formula, space group, system, functional, result
BiSnK, #186, -, DFT-PBEsol, heat of formation -0.26 eV per atom
Ga₂B₂N₃As, #156, 2 GPa, rev-vdW-DF2, reflectivity R(λ = 589 nm) 60.81 %; RI at 589 nm 1.046; imaginary part of the refractive index at 589 nm 2.548; RI at 193 nm 1.474; imaginary part of the refractive index at 193 nm 1.777